Simulation summary

When the reaction hfac* + NH3* → Hhfac* + NH2* on Rh(211) (Hhfac: hexafluoroacetylacetone (enol), hfac: hexafluoroacetylacetonate) is calculated with rev-vdW-DF2 (remark: this method missed its lab check; a lower minimum lies just before the saddle), the activation barrier from the separately adsorbed reactants is 0.95 eV. We ran optB88-vdW//rev-vdW-DF2 on the conversion of surface-bound Al(CH<sub>3</sub>)<sub>3</sub>F and MoF<sub>5</sub> into surface-bound Al(CH<sub>3</sub>)<sub>2</sub>F and Mo(CH<sub>3</sub>)F<sub>5</sub> on Mo(110) (remark: the same calculation in rev-vdW-DF2 missed its lab check; the barrier may be far too high, as the path may not begin at the reactant's lowest pose; only an estimate, as no saddle converged; a reactant or product has no intact minimum) and found that its activation barrier from the separately adsorbed reactants is 1.82 eV. When the reaction H2* + F* → HF* + H* on Ru(0001) precovered with 5.9 I per nm² (slab area 1.02 × 10⁻¹⁴ cm² per cell) is calculated with r²SCAN+rVV10//rev-vdW-DF2 (remark: the same calculation in rev-vdW-DF2 missed its lab check on clean surfaces' barriers; the barrier may be too high, as the path starts above the reactants' lowest state), the activation barrier from the separately adsorbed reactants is 1.03 eV, the reverse activation barrier from the separately adsorbed products is 0.76 eV and the energy of the transition state less that on the clean surface, both relative to the gas is 0.54 eV. When the reaction NH<sub>3</sub>* + O* → NH<sub>2</sub>* + OH* on the Ni/Si-terminated NiSi(111) surface is calculated with r²SCAN+rVV10//rev-vdW-DF2 (remark: the same calculation in rev-vdW-DF2 missed its lab check), the activation barrier from the separately adsorbed reactants is 0.67 eV. When the elementary step CH<sub>2</sub>CCHC* + O* → CHCCHC* + OH* on Ir(111) is calculated with r²SCAN+rVV10//rev-vdW-DF2 (remark: the same calculation in rev-vdW-DF2 missed its lab check; a much lower path may exist), the activation barrier from the separately adsorbed reactants is 1.71 eV. When Al-to-Ti transfer of CH3CH(CH2)CH3 on Al-terminated Al3Ti(110) (Al(CH3CH(CH2)CH3)3I* + TiI3* → Al(CH3CH(CH2)CH3)2I* + Ti(CH3CH(CH2)CH3)I3*) is calculated with rev-vdW-DF2 (remark: this method missed its lab check; only an estimate, as no saddle converged), the activation barrier from the separately adsorbed reactants is 1.10 eV. We ran rev-vdW-DF2 on the reaction AlH(CH3)2* + TaI5* → AlH(CH3)2I* + TaI4* on Al-terminated Al3Ta(110) (remark: this method missed its lab check; only an estimate, as no saddle converged) and found that its activation barrier from the separately adsorbed reactants is 0.59 eV.